At the r2SCAN level, BaSrMg₆ [Amm2] shows a colour CIELAB (L*) of 87, a colour CIELAB (a*) of 5, a colour CIELAB (b*) of 4 and a colour CIELAB (C*) of 6.
At the r2SCAN level, Ni2PtZn [P4/mmm] shows a colour CIELAB (L*) of 83, a colour CIELAB (a*) of 1, a colour CIELAB (b*) of 0.00 and a colour CIELAB (C*) of 1.
At the r2SCAN level, La2Y [R-3m] shows a colour CIELAB (L*) of 86, a colour CIELAB (a*) of -1, a colour CIELAB (b*) of 3 and a colour CIELAB (C*) of 3.
At the r2SCAN level, La5Co2B6 [R-3m] shows a colour CIELAB (L*) of 80, a colour CIELAB (a*) of 1, a colour CIELAB (b*) of -1 and a colour CIELAB (C*) of 2.